Formula	Space group	System	Theory	Remark	Result	experiment
SrGaSiH(11-20) slab	P3m1	slab thickness = 4.2 Å	PBE	-	CBM depth below vacuum 3.18 eV	-
aluminum oxide chloride	Pmmn	F replacing O (F_{O}), 1 out of 8	SevenNet-l3i5+D3(BJ) (machine-learned potential)	-	substitution energy 1.28 eV	-
ZrNbCN	P4/mmm	vanadium replacing Zr, doped with 12.5% vanadium	PBE	-	average DOS within approximately ±0.4 eV of the Fermi level 0.398 states/eV per atom	-
hafnium nickel silicide (HfNi2Si2)	I4/mmm	(100) face, slab thickness = 7.4 Å	PBEsol	-	average nearest-neighbor distance 2.336 Å; slab thickness between the outermost nuclei 6.014 Å; shortest interatomic distance 2.210 Å	-
TaGeSi(0001) slab	P3_212	slab thickness = 6.7 Å	PBEsol	-	workfunction 4.32 eV	-
lanthanum oxide iodide	P4/nmm	neutral interstitial Li (Li_{i}), 24 atoms per supercell, pure elements as reference	MACE-MPA-0 (machine-learned potential)	-	ΔEf -0.32 eV	-
GaAlNP(11-20) slab	P3m1	slab thickness = 6.9 Å	SevenNet-l3i5 (machine-learned potential)	-	surface energy 0.27 J/m^2	-
aluminum iron silicide (AlFe2Si)	Fm-3m	(110) face, slab thickness = 5.9 Å	PBEsol	doubtful	workfunction 4.89 eV	-
Al2AsP	Cm	-	PET-OMat-S (machine-learned potential)	-	longitudinal sound speed in the polycrystalline material 6.631 km s⁻¹; S-wave velocity of the polycrystalline material 3.786 km s⁻¹; elastic Debye temperature θD 446.0 K	-
cesium rubidium barium iodide (Cs3RbBa4I12)	Pm	-	vdW-DF-C09	-	me* 0.73 m_e	-
Cu-Al compound Cu3Al2	C2/m	(001) face, slab thickness = 5.2 Å	LDA	-	average DOS within approximately ±0.2 eV of the Fermi level 0.339 states/eV per atom	-
hafnium iridium silicide (HfIrSi2)	Pmn2_1	(110) face, slab thickness = 9.9 Å	PET-OMat-S (machine-learned potential)	-	surface energy 1.35 J/m^2	-
monoclinic gallia	-	-	PBE0@PBE	-	calculated lowest direct bandgap 4.750 eV	smallest direct gap = 4.76 eV (β, monoclinic)
CdI2-type iron dichloride	-	-	rev-vdW-DF2	-	ΔHf -0.84 eV per atom	FeCl2 (trigonal, R-3m): formation enthalpy = -342 kJ/mol
WZ aluminium arsenide	-	neutral interstitial H (H_{i}), 36-atom supercell	PBE	-	largest atomic shift in the host crystal 0.516 Å	-
WO3	P-421m	Ta substituting for W, 25% Ta	PBE	doubtful: the moment doesn't fit the electron count, so bands are partly filled on this k-mesh	calculated largest Eg near the Fermi energy 1.526 eV; calculated gap between the highest occupied and lowest unoccupied levels 0.000 eV	undoped WO3 (phase not stated): band gap = 2.8 eV (indirect, approximate)
WSTe	Cm	sheet, 1 layer	optB88-vdW	doubtful	CBM depth below vacuum 3.32 eV	-
rubidium gold oxide (RbAuO2)	Cmcm	-	PBE	-	calculated band gap Eg 1.56 eV	-
strontium arsenide (Sr3As4)	Fdd2	(010) face, slab thickness = 4.4 Å	WC	doubtful: it includes the strain energy of another functional's geometry	surface energy 0.54 J/m^2	-
hafnium titanium niobium nitride (Hf2Ti2NbN5)	R3m	neutral Hf-on-Nb antisite (Hf_{Nb}), 40 atoms per supercell, pure elements as reference	r2SCAN	doubtful	ΔEf -1.65 eV	-
Ru2PtNi	P3m1	(11-20) surface, 8.1 Å film	PBEsol	-	workfunction 4.84 eV	-
indium aluminum antimonide (InAl3Sb4)	Pmm2	-	MACE-MPA-0 (machine-learned potential)	-	ΔHf -0.15 eV per atom	-
indium sulphide(11-20) slab	R-3	slab thickness = 12.9 Å	HSE06	-	VBM depth below vacuum 7.25 eV	-
scandium aluminum nitride (ScAlN2)	P4/mmm	-	SCAN	-	calculated band gap Eg 1.22 eV	-